When La4P3Se (space group Cmmm) is calculated with r2SCAN+rVV10, the g(EF) is 0.25 per eV per atom. When LaAuSn (space group P6_3/mmc) is calculated with r2SCAN, the g(EF) is 0.23 per eV per atom. We ran r2SCAN+U on Ba2NiRuO6 (space group Fm-3m) and found that its g(EF) is 0.68 per eV per atom. We ran r2SCAN on HfFe2Pd9 (space group P4/mmm) and found that its g(EF) is 0.39 per eV per atom.